DFT results

## Sc-doped wurtzite Zn0.67Mg0.33O with Sc on 12.5% of cation sites and charge-compensating vacancies on 6.25% of cation sites, stress-free, Zn23Mg16Sc6O48 SQS supercell, one configuration
r²SCAN+rVV10 results
mean Born effective charge of oxygen at right angles to the c axis: -1.98 e
mean Born dynamical charge of O along [0001] or [001] (c axis): -2.09 e